Calculated properties

r2SCAN+rVV10 predicts that CoCrS<sub>2</sub> [P-4m2] has a mean Bader charge (Co) of 0.55 e, a mean Bader charge (Cr) of 1.16 e and a mean Bader charge (S) of -0.85 e.
r2SCAN meta-GGA predicts that MgNi<sub>2</sub>In<sub>4</sub> [R-3m] has an interband ε2 (0.5 eV) of 107, an interband ε2 (0.75 eV) of 44, an interband ε2 (1 eV) of 31, an interband ε2 (1.25 eV) of 24, an interband ε2 (1.5 eV) of 15 and an interband ε2 (2 eV) of 13.
r2SCAN meta-GGA predicts that YAuSi [Immm] has a width of hyperbolic range of 0.00 eV and a mean interband ε2 from 800 to 2500 nm of 24.
r2SCAN meta-GGA gives Sr2PdCu3Sb4 [P-4m2] a wavelength (dip in reflectance) of 610 nm and a reflectance (dip in reflectance) of 34 %.
r2SCAN + SOC predicts that CsBi<sub>3</sub>S<sub>5</sub> [Pnma] has a valence spin splitting of 0.00 meV, a valence spin splitting coefficient α of 0.00 eV Å, a conduction spin splitting of 0.00 meV and a conduction spin splitting coefficient α of 0.00 eV Å.
r2SCAN meta-GGA predicts that NiPt5 [P4/mmm] has a formation energy of -0.06 eV/atom.
r2SCAN meta-GGA predicts that Rb2LaNpO6 [Fm-3m] has an electron density of states mass of 48 m_e, an effective density of conduction states at 300 K of 8.3e+21 per cm³, a distance to the next conduction band of 0.82 eV, a hole mass of 1.7 m_e, a hole density of states mass of 4.8 m_e and an effective density of valence states at 300 K of 2.6e+20 per cm³.
r2SCAN meta-GGA predicts that ScHf<sub>3</sub>S<sub>6</sub> [C2/m] has a bulk modulus of 84 GPa.
r2SCAN+rVV10 shifted to the HSE06 gap gives RbAuSe<sub>2</sub>S [C2/c] a calculated onset above band gap of 0.21 eV, an onset of direct absorption at 10 per μm of 2.50 eV, a direct absorption at 589 nm of 0.00 per μm and an efficiency of an ideal solar cell 0.5 μm thick by direct absorption of 14.4 %.
r2SCAN meta-GGA gives Ca<sub>2</sub>GaSn<sub>2</sub> [C2/m] a bulk modulus of 44 GPa.
r2SCAN meta-GGA gives Ni<sub>2</sub>RuPt<sub>3</sub> [Cmmm] a sizes of spin moments (with spin-orbit coupling, Ru) of 0.69 μB, a sizes of spin moments (with spin-orbit coupling, Pt) of 0.23 μB and a net spin moment (with spin-orbit coupling) of 2.94 μB per formula unit.
r2SCAN+rVV10 predicts that CsK3Ag2Sb2 [Pm] has a formation energy of -0.47 eV/atom.